crystal & space group & method & volume [Å³/atom] \\
\hline
B$_{3}$P$_{2}$Sb & P3m1 & AM05 & 14 \\